Simulation summary

(0001)-oriented Y2Pd6B surface (space group R-3m, rhombohedral), d_slab = 18.5 Å
functional: optB88-vdW
calculated band gap: 0.00 eV

(110)-oriented Au5In2 surface (space group C2/c, monoclinic), d_slab = 9.6 Å
functional: HISS
calculated band gap: 0.00 eV